Ge vacancy near the GeO<sub>2</sub>/Ge(001) interface, depth 7.9 Å in Ge (interface 1), site coordinated by 4 Ge | HISS (remark: one site in one model; not converged with the cell's size; the same calculation in HSE06 missed its lab check) | thermodynamic transition level ε(0/-1) relative to the Ge valence band maximum 0.22 eV | thermodynamic transition level ε(-1/-2) relative to the Ge valence band maximum 0.47 eV | thermodynamic transition level ε(-2/-3) relative to the Ge valence band maximum 0.86 eV